formula	space group	system	method	remark	result	measured
monoclinic titanium trisulfide	P2_1/m, no. 11	-	GLLB-SC	-	calculated bandgap 0.69 eV	band gap = 1.3 eV
orthorhombic Au2AgSF2	Immm, no. 71	-	HSE06	-	calculated bandgap 0.00 eV	-
tetragonal Cu2NiMn	I4/mmm, no. 139	-	PBEsol	-	elastic constant C12 159.0 GPa; elastic constant C13 139.3 GPa; elastic constant C33 234.5 GPa; elastic constant C44 107.5 GPa; largest local spin magnetic moment μ_spin 3.413 μ_B; Poisson's ratio (Voigt–Reuss–Hill average) 0.324	-
trigonal PtSn2Se6	P-31m, no. 162	-	rev-vdW-DF2	-	mean atomic volume 25.5 Å^3/atom	-
chalcopyrite zinc tin nitride	-	at 5 GPa	SevenNet-l3i5+D3(BJ) (machine-learned potential)	-	mean atomic volume 13.2 Å^3/atom	-
tetragonal Mg2KCsSb2	P4mm, no. 99	-	LDA	-	calculated bandgap 0.95 eV	-
monoclinic PbCdSn4S2Te4	Cm, no. 8	-	r²SCAN	-	mean atomic volume 31.5 Å^3/atom	-
YScIn2N4	Cmmm	-	rVV10	doubtful: it includes the strain energy of another functional's geometry	formation enthalpy -0.79 eV/atom	-
RuPt2Ag	P4/mmm	-	r²SCAN	-	D_calc 16.26 g/cm3; average nearest-neighbor distance 2.704 Å; unit-cell edge length a 2.754 Å; lattice constant c 8.065 Å; Ag-site bond length averaged over the 12 nearest neighbours 2.867 Å	-
KGeO2H	Cmcm	-	HSE06	-	calculated Eg (direct) 5.001 eV	-
Cs2Ca2Br5Cl	Amm2	-	r²SCAN	-	low-frequency dielectric constant 8.6	-
trigonal InSrCsCl6	P312, no. 149	-	PBEsol	-	bulk modulus B0 13 GPa	-
AgCuBr6	P312	-	r²SCAN	without LO-TO splitting	highest Γ-point phonon frequency 178 1/cm	-
1T-PtSe2	P-3m1	+1.5% uniaxial strain along [11-20]	rVV10	without LO-TO splitting	highest Γ-point phonon frequency 205 1/cm	-
NbFe2In	Fm-3m	-1% biaxial strain in the (110) plane	HSE06	-	calculated bandgap 1.29 eV	-
orthorhombic Ag2MgSiSe4	Pmn2_1, no. 31	-	r²SCAN	-	mh* (harmonic average over directions) 0.878 m₀	-
Hf4S5Se3	Pm	-	r2SCAN+rVV10	-	mean atomic volume 23.6 Å^3/atom	-
trigonal AlIn2P2As	P-3m1, no. 164	constrained to the In2AlP2Sb lattice	PBEsol+D3	-	DOS within ~0.2 eV of EF 0.490 states/eV per atom	-
monoclinic Ba2N2F	C2/c, no. 15	under biaxial strain of -2% in the (001) plane	PBEsol	doubtful	strain energy Es 4.026 meV atom⁻¹	-
orthorhombic GaInAg2O4	Pnnm, no. 58	-	HSE06	-	calculated bandgap 1.85 eV	-
monoclinic Cd2Mg2Se3Te	Cm, no. 8	-	r²SCAN	-	formation enthalpy -0.94 eV/atom	-
trigonal AlB5N6	P3m1, no. 156	under biaxial strain of +0.75% in the (0001) plane	PBEsol	without LO-TO splitting	highest Γ-point phonon frequency 1241 1/cm	-
trigonal Ga2ZnSiO6	P-3m1, no. 164	-	HLE17	-	calculated bandgap 1.76 eV	-
CaFeOTe	P21/m	on the lattice of CaFeOSe	PET-OMat-S+D3(BJ) (machine-learned potential)	-	highest Γ-point phonon frequency of the simulation cell 564.6 1/cm	-